First-principles data

With r2SCAN, we obtain for the Al₄Cu₂Fe(101) surface (I4/mmm, no. 139) (7.6 Å thick film) a mean nearest-neighbor separation of 2.426 Å, a slab thickness between the outermost nuclei of 6.541 Å and a shortest nearest-neighbor distance of 2.400 Å.